Computed values

Compound; Space group; Case; Functional; Remark; Nb-C bond length (3 nearest C atoms) [Å]; Radial force constant kr between Nb and each of its 3 nearest C neighbours [eV/Å²]; Nb–C distance (4th nearest C atom) [Å]; Bond-stretching force constant k between Nb and its 4th closest C atom [eV/Å²]
4H-silicon carbide; P6₃mc; Nb at the Si position (Nb_Si), 4H structure, k site of the Si sublattice, defect charge +1; DFT (PBEsol); from a small supercell, whose images affect the defect strongly; 2.01; 15.1; 2.04; 13.6